{"formula": "Ga3In5Te4Se4", "sg": "#8", "case": "neutral missing In atom (site 5 of 5), 48-atom cell, from the pure elements", "xc": "rVV10", "remark": "doubtful: this method may have relaxed the cell to another structure than the given one", "defect formation energy [eV]": 2.70}
{"formula": "AlIn3N4", "sg": "#6", "case": "neutral missing Al atom (site 1 of 2), 32-atom cell, from the pure elements", "xc": "MACE-MPA-0 (machine-learned potential)", "defect formation energy [eV]": 7.96}
{"formula": "SnGe9", "sg": "#119", "case": "neutral missing Ge atom (site 1 of 5), 30-atom cell, Ge-rich", "xc": "DFT-LDA", "defect formation energy [eV]": 2.65}
{"formula": "SnSiGe2", "sg": "#38", "case": "neutral H in an interstitial position, 32-atom cell, from the pure elements", "xc": "PET-MAD-S 1.6 (machine-learned potential)", "defect formation energy [eV]": 1.21}
{"formula": "SnIn2Mg3O8", "sg": "#8", "case": "neutral missing O atom (site 6 of 8), 28-atom cell, from the pure elements", "xc": "optB86b-vdW", "remark": "doubtful: it includes the strain energy of another functional's geometry", "defect formation energy [eV]": 3.81}
{"formula": "Al5GaP3Sb3", "sg": "#25", "case": "neutral P-on-Al antisite (next to 4 P), 24-atom cell, from the pure elements", "xc": "SCAN", "remark": "doubtful: it includes the strain energy of another functional's geometry", "defect formation energy [eV]": 3.22}
{"formula": "SnIn5Sr3Ba2", "sg": "#187", "case": "neutral missing Sr atom (14-fold site), 33-atom cell, from the pure elements", "xc": "r²SCAN", "defect formation energy [eV]": 1.20}
{"formula": "ZnRuMn2N", "sg": "#123", "case": "neutral missing N atom, 40-atom cell, from the pure elements", "xc": "HSE", "remark": "doubtful: it includes the strain energy of another functional's geometry", "defect formation energy [eV]": 0.14}